Simulation summary

Pb2SnNb3O9 [P-3m1], -0.8% (0001) biaxial strain; PBEsol; density of states within about 0.4 eV of the Fermi level 0.357 states/eV per atom; energy relative to the unstrained cell 0.275 meV/atom; mean in-plane stress, positive in tension -0.390 GPa
PbGe2 [P-6m2], same cell size and shape as SnGe2; PBE; density of states within about 0.4 eV of the Fermi level 0.201 states/eV per atom